First-principles data

r2SCAN with spin–orbit coupling predicts that V2Pd9Bi (P4/mmm) has a vanadium orbital moment m_orb for S ∥ c of 0.029 μ_B, a bismuth orbital moment m_orb for S ∥ c of 0.004 μ_B and a Bi orbital moment for magnetization along the a axis of 0.003 μ_B. r2SCAN with spin–orbit coupling gives intermetallic MnCoPtZn (F-43m) an orbital moment μ_L of Mn with magnetisation parallel to [1 −1 1] of 0.016 μ_B, an orbital moment μ_L of Pt with magnetisation parallel to [1 −1 1] of 0.019 μ_B, an orbital moment μ_L of Mn with magnetisation parallel to [110] of 0.025 μ_B and an orbital moment μ_L of Co with magnetisation parallel to [110] of 0.032 μ_B. r2SCAN with spin–orbit coupling gives O3-NaCrO2 (R-3m) a chromium orbital moment m_orb for the [0.15 0.31 1] spin direction of -0.024 μ_B. r2SCAN with spin–orbit coupling predicts that intermetallic TaCoRuIn (F-43m) has a Ru orbital moment for magnetization along the a axis of 0.008 μ_B. r2SCAN with spin–orbit coupling gives PbVO(PO4) (P-1) an orbital moment μ_L of V with magnetisation parallel to [3 0 −1] of -0.044 μ_B and a vanadium orbital moment m_orb for the [0.79 0.53 1] spin direction of -0.040 μ_B. r2SCAN with spin–orbit coupling predicts that the yttrium cobalt nickel carbide Y2CoNiC (P4/mmm) has a nickel orbital moment m_orb for S ∥ c of 0.030 μ_B, a Co orbital moment for magnetization along the a axis of 0.040 μ_B and a Ni orbital moment for magnetization along the a axis of 0.026 μ_B. r2SCAN with spin–orbit coupling gives intermetallic Pt2CrAl (P4/mmm) a Cr orbital moment for magnetization along the a axis of 0.038 μ_B. r2SCAN with spin–orbit coupling predicts that intermetallic V4Cr2Ga (R-3m) has a chromium orbital moment m_orb for S ∥ c of -0.016 μ_B and a Cr orbital moment for magnetization along the a axis of -0.016 μ_B. r2SCAN with spin–orbit coupling predicts that the potassium silver iron chloride K2AgFeCl6 (P21/c) has an iron orbital moment m_orb for the [1 0 0.07] spin direction of 0.027 μ_B and a Fe orbital moment for magnetization along the b axis of 0.028 μ_B. r2SCAN with spin–orbit coupling gives C6H16Br6N4O4Re (P-1) a rhenium orbital moment m_orb for the [−0.53 1 0.22] spin direction of -0.055 μ_B and a rhenium orbital moment m_orb for the [−0.47 −0.38 1] spin direction of -0.054 μ_B. r2SCAN with spin–orbit coupling gives Cs4RhO5 (I4) a rhodium orbital moment m_orb for S ∥ c of -0.001 μ_B and a Rh orbital moment for magnetization along the a axis of -0.008 μ_B. r2SCAN with spin–orbit coupling predicts that intermetallic Fe6Co (C2/m) has a cobalt orbital moment m_orb for the [1 0 0.62] spin direction of 0.066 μ_B. r2SCAN with spin–orbit coupling gives LaFeN3 (C2/m) an iron orbital moment m_orb for the [−0.99 0.03 1] spin direction of 0.033 μ_B and an iron orbital moment m_orb for the [0.54 −0.09 1] spin direction of 0.048 μ_B. r2SCAN with spin–orbit coupling predicts that Mn2GeC (P63/mmc) has a manganese orbital moment m_orb for S ∥ c of 0.005 μ_B and a Mn orbital moment for magnetization along the a axis of 0.012 μ_B. r2SCAN with spin–orbit coupling gives the thallium manganese tin bromide TlMnSnBr5 (C2/c) a manganese orbital moment m_orb for the [1 0 0.14] spin direction of 0.015 μ_B and a Mn orbital moment for magnetization along the b axis of 0.014 μ_B. r2SCAN with spin–orbit coupling predicts that intermetallic Hf3Fe2Rh (P4/mmm) has a Fe orbital moment for magnetization along the a axis of 0.023 μ_B.